Calculated properties

- CuHgSeBr (Pmma, #51), Cu vacancy: r²SCAN+rVV10 with HSE06 band edges (remark: further charges may be stable) acceptor level (0/−1) above E_v 0.18 eV, acceptor level (0/−1) below E_c 1.64 eV
- Ag4HgGe2S7 (Cc), Ge on Hg's site: r²SCAN with HSE06 band edges (remark: further charges may be stable) transition level (+2/0) above E_v 0.68 eV, transition level (+2/0) below E_c 0.95 eV
- smirnite (Bi₂O₂(TeO₃)), Sn-on-Bi substitution, Wyckoff 4c, x = 0.38, y = 0.25, z = 0.48: r²SCAN+rVV10 with HSE06 band edges transition level (+1/−1) above E_v 2.17 eV, transition level (+1/−1) below E_c 0.97 eV
- YSc₂In₃Se₆ (C2/m, #12), H at an interstitial site: r²SCAN+rVV10 with HSE06 band edges acceptor level (0/−1) above E_v 0.00 eV, acceptor level (0/−1) below E_c 0.73 eV
- Ba₂P₂TeO₉ (P1̄, #2), O self-interstitial: r²SCAN with HSE06 band edges (remark: further charges may be stable) transition level (0/−2) above E_v 2.69 eV, transition level (0/−2) below E_c 2.47 eV
- majindeite (Mg₂Mo₃O₈), antisite Mo on the Mg sublattice, Wyckoff site 2b, x = 1/3, y = 2/3, z = 0.44: HSE06 (remark: further charges may be stable) triple donor level (+3/+2) above E_v 0.07 eV, triple donor level (+3/+2) below E_c 2.91 eV, double donor level (+2/+1) above E_v 0.91 eV, double donor level (+2/+1) below E_c 2.08 eV, donor level (+1/0) above E_v 2.53 eV, donor level (+1/0) below E_c 0.45 eV
- Hf₃GeO₈ (P4̄3m, #215), antisite Ge on the Hf sublattice: r²SCAN with HSE06 band edges donor level (+1/0) above E_v 0.92 eV, donor level (+1/0) below E_c 5.18 eV, transition level (0/−2) above E_v 3.92 eV, transition level (0/−2) below E_c 2.19 eV
- orthorhombic MgB₁₂C₂, C vacancy: HSE06 double acceptor level (−1/−2) above E_v 2.23 eV, double acceptor level (−1/−2) below E_c 0.71 eV
- cubic STO (Pm3̄m, #221), N-on-O substitution: HSE06 (remark: The perfect crystal gains by a distortion that a defect or a carrier set off in another calculation, so it is probably unstable at 0 K, and these numbers are for the undistorted form) triple donor level (+3/+2) above E_v 1.08 eV, triple donor level (+3/+2) below E_c 2.26 eV
- Mg₄TiN₄ (P1̄, #2), Li-on-Mg substitution, Wyck. 2i, x/a = 0.24, y/b = 0.98, z/c = 0.09: HSE06 (remark: further charges may be stable) acceptor level (0/−1) above E_v 0.64 eV, acceptor level (0/−1) below E_c 2.14 eV
- cobalt arsenic sulfide (Pmn2₁, #31), Br-on-S substitution: r²SCAN with HSE06 band edges (remark: further charges may be stable) donor level (+1/0) above E_v 0.80 eV, donor level (+1/0) below E_c 0.02 eV
- wurtzite InAs (P63mc), Zr on In's site: DD-RSH-CAM donor level (+1/0) above E_v 0.56 eV, donor level (+1/0) below E_c 0.00 eV
- cuprite (copper(I) oxide), Cl-on-O substitution paired with the O vacancy: HSE06 donor level (+1/0) above E_v 1.32 eV, donor level (+1/0) below E_c 0.71 eV, acceptor level (0/−1) above E_v 1.39 eV, acceptor level (0/−1) below E_c 0.64 eV
- M'-type yttrium tantalate, O vacancy, 4g site at (0.27, 0.44, 0.99): HSE06 (remark: further charges may be stable) transition level (+2/0) above E_v 3.75 eV, transition level (+2/0) below E_c 1.92 eV, acceptor level (0/−1) above E_v 5.02 eV, acceptor level (0/−1) below E_c 0.66 eV, double acceptor level (−1/−2) above E_v 5.31 eV, double acceptor level (−1/−2) below E_c 0.37 eV
- CuMg₂AlSe₄ (I4̄2m, #121), Sc-on-Mg substitution: r²SCAN with HSE06 band edges (remark: further charges may be stable) donor level (+1/0) above E_v 1.94 eV, donor level (+1/0) below E_c 0.78 eV
- Cd₃O₂S (Cc, #9), Cd vacancy, Wyckoff position 4a (0.06, 0.23, 0.51): r²SCAN with HSE06 band edges (remark: further charges may be stable) donor level (+1/0) above E_v 1.13 eV, donor level (+1/0) below E_c 0.01 eV
- cubic yttria (Ia3̄, #206), Ca-on-Y substitution paired with the Y vacancy: PBE0 (remark: the host may rearrange around Ca_Y–v_Y(+1); the host may rearrange around Ca_Y–v_Y(0)) donor level (+1/0) above E_v 1.23 eV
- La₃ONS₂ (C2/m, #12), antisite N on the S sublattice, Wyck. 4i, x/a = 0.21, y/b = 0, z/c = 0.16: HSE06 acceptor level (0/−1) above E_v 0.91 eV, acceptor level (0/−1) below E_c 2.02 eV
- praseodymium oxytelluride (I4/mmm, #139), Pr vacancy: HSE06 (remark: 4f levels left out) triple acceptor level (−2/−3) above E_v 0.55 eV, triple acceptor level (−2/−3) below E_c 1.81 eV
- RuMo₂Se₄ (P1̄, #2), F-on-Se substitution, Wyck. 2i, x/a = 0.28, y/b = 0.79, z/c = 0.78: r²SCAN with HSE06 band edges donor level (+1/0) above E_v 0.65 eV, donor level (+1/0) below E_c 0.26 eV
- magnesium thioaluminate (R3̄m, #166), Al vacancy: r²SCAN+rVV10 with HSE06 band edges (remark: further charges may be stable) donor level (+1/0) above E_v 0.85 eV, donor level (+1/0) below E_c 2.13 eV, acceptor level (0/−1) above E_v 0.97 eV, acceptor level (0/−1) below E_c 2.01 eV, transition level (−1/−3) above E_v 1.60 eV, transition level (−1/−3) below E_c 1.38 eV
- β-gallium(III) oxide (C2/m, #12), N-on-O substitution paired with a Zr-on-Ga substitution: HSE06 double donor level (+2/+1) above E_v 1.39 eV, double donor level (+2/+1) below E_c 2.80 eV, donor level (+1/0) above E_v 1.69 eV, donor level (+1/0) below E_c 2.50 eV
- K₂Mg₂AsP (P4mm, #99), Pr-on-K substitution, Wyckoff 1b, (x, y, z) = (0.5, 0.5, 0.28): HSE06 (remark: 4f levels left out) double donor level (+2/+1) above E_v 1.44 eV, double donor level (+2/+1) below E_c 0.83 eV, donor level (+1/0) above E_v 2.03 eV, donor level (+1/0) below E_c 0.24 eV
- silicon, Pt at a substitutional site paired with Li at an interstitial site: HSE06 donor level (+1/0) above E_v 0.48 eV, donor level (+1/0) below E_c 0.66 eV, acceptor level (0/−1) above E_v 0.87 eV, acceptor level (0/−1) below E_c 0.27 eV
- sapphire (aluminum oxide), C-on-Al substitution paired with a C-on-O substitution: PBE0 (remark: a level of C_Al–C_O may be missing) transition level (+3/0) above E_v 3.46 eV, acceptor level (0/−1) above E_v 3.90 eV, transition level (−1/−3) above E_v 6.12 eV
- Ca3WO6 (R-3), interstitial O: HSE06 (remark: further charges may be stable) donor level (+1/0) above E_v 1.52 eV, donor level (+1/0) below E_c 3.35 eV, transition level (0/−2) above E_v 3.20 eV, transition level (0/−2) below E_c 1.67 eV
- bismuth iodide (P3̄1m, #162), Se-on-I substitution: HSE06 transition level (+1/−1) above E_v 0.91 eV, transition level (+1/−1) below E_c 1.97 eV
- CuMg₂GaSe₄ (I4̄2m, #121), Se vacancy: DD-RSH-CAM transition level (+2/0) above E_v 1.42 eV, transition level (+2/0) below E_c 1.63 eV
- Zn₂Sn₂AsP₃ (C2, #5), As vacancy: r²SCAN with HSE06 band edges donor level (+1/0) above E_v 0.59 eV, donor level (+1/0) below E_c 0.80 eV, acceptor level (0/−1) above E_v 0.89 eV, acceptor level (0/−1) below E_c 0.51 eV
- SbAsTeSe2 (R3m), Se vacancy, site 3a at 0 0 0.39: DD-RSH-CAM (remark: further charges may be stable) double donor level (+2/+1) above E_v 0.33 eV, double donor level (+2/+1) below E_c 0.00 eV, donor level (+1/0) above E_v 0.33 eV, donor level (+1/0) below E_c 0.00 eV
- BeSiP₂ (I4̄2d, #122), P vacancy: r²SCAN with HSE06 band edges donor level (+1/0) above E_v 1.10 eV, donor level (+1/0) below E_c 0.78 eV, acceptor level (0/−1) above E_v 1.81 eV, acceptor level (0/−1) below E_c 0.06 eV
- Ga2SiSe (I-42d), N on Si's site: HSE06 (remark: further charges may be stable) transition level (+1/−1) above E_v 1.35 eV, transition level (+1/−1) below E_c 0.40 eV